Calculated properties

Compound & Symmetry & Method & Result \\
\hline
orthorhombic TaPdP$_2$ & Pnma & r2SCAN & nearest neighbours (Pd–P) 2.42 Å; nearest neighbours (Ta–P) 2.54 Å \\
half-Heusler GdNiBi & - & r2SCAN & nearest neighbours (Gd–Ni) 2.81 Å; nearest neighbours (Ni–Bi) 2.81 Å \\
La3Mg7Zn4 & C2/m & r2SCAN & nearest neighbours (Mg–Zn) 2.64 Å; nearest neighbours (La–Zn) 3.24 Å \\
tetragonal Sc$_5$SbTe$_4$ & I4/m & r²SCAN+rVV10 & nearest neighbours (Sc–Sb) 2.85 Å; nearest neighbours (Sc–Te) 2.93 Å \\
trigonal Rb$_3$TlZn$_2$F$_8$ & P-3m1 & r2SCAN & nearest neighbours (Zn–F) 1.85 Å; nearest neighbours (Rb–F) 2.57 Å; nearest neighbours (Tl–F) 2.61 Å \\
Fr4Sb2S5 & Cm & r²SCAN+rVV10 & nearest neighbours (Sb–S) 2.39 Å; nearest neighbours (Fr–S) 3.43 Å \\
orthorhombic Sr$_2$Zn$_5$Ge$_3$ & Ibam & r2SCAN & nearest neighbours (Zn–Ge) 2.53 Å; nearest neighbours (Sr–Ge) 3.27 Å \\
orthorhombic RbSrPdF$_6$ & Imma & r2SCAN & nearest neighbours (Pd–F) 1.96 Å; nearest neighbours (Sr–F) 2.36 Å; nearest neighbours (Rb–F) 2.81 Å \\
monoclinic C$_{10}$H$_{10}$F$_2$N$_2$O$_4$ & P2$_1$ & r²SCAN+rVV10 & nearest neighbours (H–O) 0.97 Å; nearest neighbours (H–N) 1.03 Å; nearest neighbours (C–H) 1.08 Å; nearest neighbours (C–O) 1.23 Å; nearest neighbours (C–F) 1.35 Å; nearest neighbours (C–N) 1.37 Å \\
tetragonal SrY$_2$Au$_2$ & P4/mbm & r2SCAN & nearest neighbours (Y–Au) 3.09 Å; nearest neighbours (Sr–Au) 3.25 Å \\
hexagonal NpSeF & P-6m2 & r2SCAN & nearest neighbours (Np–F) 2.40 Å; nearest neighbours (Np–Se) 3.15 Å \\
monoclinic C$_7$H$_8$Br$_3$N & P2$_1$/c & r²SCAN+rVV10 & nearest neighbours (H–N) 1.05 Å; nearest neighbours (C–H) 1.08 Å; nearest neighbours (C–N) 1.35 Å; nearest neighbours (C–Br) 1.97 Å; nearest neighbours (H–Br) 2.21 Å \\